Computed values

Hf5Mn4Ga [P4/mmm], (110) surface, t_film = 6.7 Å by HISS → calculated band gap 0.00 eV
Mg3Sc3Rh2 [P-62m] by DFT (r2SCAN) → lattice constant a 7.510 Å, lattice constant c 3.241 Å
Ba3MgO [Pm-3m] by r²SCAN+SOC → density of states within about 0.4 eV of the Fermi level 0.868 states/eV per atom
β-Si3N4, Nb_{Si} center, 8.33% Nb substitution by hybrid DFT (HSE06) → calculated widest gap near the Fermi level 2.162 eV, calculated gap between filled and empty levels 1.603 eV, net spin moment of the cell 1 μB [experiment: undoped Si3N4 (amorphous): band gap = 5.0 eV (298 K)]